Computed values

crystal, symmetry, functional, result, experiment
Ba3Nb4O15Ti, Pc, r2SCAN shifted to the HSE06 gap, n_∞ 2.17; electronic contribution to the dielectric constant 4.73; n at 589 nm 2.24; long-wavelength birefringence 0.039; birefringence (λ = 589 nm) 0.043; Abbe number 24, "Ba3Nb4O15Ti (P4bm): refractive index 2.314 (at 643.8 nm, in the basal plane, 298 K)"
Br8CdTl2U, P2/m, r2SCAN+U shifted to the HSE06 gap, n_∞ 1.92; electronic contribution to the dielectric constant 3.68; n at 589 nm 1.98; long-wavelength birefringence 0.113; birefringence (λ = 589 nm) 0.136; Abbe number 17, -
LaO4SrV, I4mm, r2SCAN+U shifted to the HSE06 gap, n_∞ 2.09; electronic contribution to the dielectric constant 4.37; n at 589 nm 2.15; long-wavelength birefringence 0.025; birefringence (λ = 589 nm) 0.036; direct absorption onset at α = 1 μm⁻¹ 3.23 eV, -
ClF2PbRb, Cmcm, r2SCAN shifted to the HSE06 gap, n_∞ 1.73; electronic contribution to the dielectric constant 2.98; n at 589 nm 1.76; long-wavelength birefringence 0.025; birefringence (λ = 589 nm) 0.026; Abbe number 34, -
Sr2ScCrO6, C2/m, r2SCAN+U shifted to the HSE06 gap, n_∞ 2.64; electronic contribution to the dielectric constant 6.97; n at 589 nm 2.22; long-wavelength birefringence 0.206; birefringence (λ = 589 nm) 0.565; direct absorption onset at α = 1 μm⁻¹ 1.61 eV, -
GaLu5S9, P-1, r2SCAN shifted to the HSE06 gap, n_∞ 2.36; electronic contribution to the dielectric constant 5.58; n at 589 nm 2.49; long-wavelength birefringence 0.033; birefringence (λ = 589 nm) 0.039; Abbe number 14, -
As4Co3Mg3O16, P21/c, r2SCAN+U shifted to the HSE06 gap, n_∞ 1.77; electronic contribution to the dielectric constant 3.14; n at 589 nm 1.80; long-wavelength birefringence 0.035; birefringence (λ = 589 nm) 0.037; Abbe number 41, -
Li2Cr3WO8, Cc, r2SCAN+U shifted to the HSE06 gap, n_∞ 2.29; electronic contribution to the dielectric constant 5.22; n at 589 nm 2.41; long-wavelength birefringence 0.037; birefringence (λ = 589 nm) 0.047; direct absorption onset at α = 1 μm⁻¹ 1.72 eV, -
BiBrCaO2, P21/m, r2SCAN shifted to the HSE06 gap+SOC, n_∞ 2.02; electronic contribution to the dielectric constant 4.10; n at 589 nm 2.09; long-wavelength birefringence 0.121; birefringence (λ = 589 nm) 0.138; Abbe number 22, -
Ce3CuS7Si, P63, r2SCAN shifted to the HSE06 gap, n_∞ 2.38; electronic contribution to the dielectric constant 5.65; n at 589 nm 2.47; long-wavelength birefringence 0.059; birefringence (λ = 589 nm) 0.061; Abbe number 17, -
Na2PbO2, Pbcn, r2SCAN shifted to the HSE06 gap, n_∞ 2.03; electronic contribution to the dielectric constant 4.12; n at 589 nm 2.15; long-wavelength birefringence 0.044; birefringence (λ = 589 nm) 0.061; Abbe number 11, -
C2K2Pt, P-3m1, r2SCAN shifted to the HSE06 gap+SOC, n_∞ 2.62; electronic contribution to the dielectric constant 6.86; n at 589 nm 2.95; long-wavelength birefringence 1.658; birefringence (λ = 589 nm) 2.315; direct absorption onset at α = 1 μm⁻¹ 1.37 eV, -
tin(IV) sulfite, P21/c, r2SCAN shifted to the HSE06 gap, n_∞ 1.75; electronic contribution to the dielectric constant 3.05; n at 589 nm 1.77; long-wavelength birefringence 0.102; birefringence (λ = 589 nm) 0.106; Abbe number 39, -
Rb2MoO2F4, Cmc21, r2SCAN shifted to the HSE06 gap, n_∞ 1.67; electronic contribution to the dielectric constant 2.79; n at 589 nm 1.69; long-wavelength birefringence 0.197; birefringence (λ = 589 nm) 0.217; Abbe number 38, -
At6Cs2Hf, Fm-3m, r2SCAN shifted to the HSE06 gap+SOC, n_∞ 2.32; electronic contribution to the dielectric constant 5.40; n at 589 nm 2.95; direct absorption onset at α = 1 μm⁻¹ 1.93 eV; calculated energy difference ΔE (absorption onset minus band gap) 0.01 eV; direct absorption onset at α = 10 μm⁻¹ 2.20 eV, -
AlCrLi4O6, C2, r2SCAN+U shifted to the HSE06 gap, n_∞ 2.24; electronic contribution to the dielectric constant 5.02; n at 589 nm 2.77; long-wavelength birefringence 0.202; birefringence (λ = 589 nm) 0.646; direct absorption onset at α = 1 μm⁻¹ 2.06 eV, -